Computed values

At the hybrid DFT (HSE06) level, trigonal Ag1 Pt2 Te3 (0001) (P3̄m1, no. 164) (film thickness 5.2 Å) shows a conduction band minimum below the vacuum level of 4.1 eV.

At the r²SCAN+rVV10 level, a sheet of rhombohedral Al1 Si1 Te1 (R3̄m, no. 166) (2-layer-thick film) shows a conduction band minimum below the vacuum level of 3.4 eV.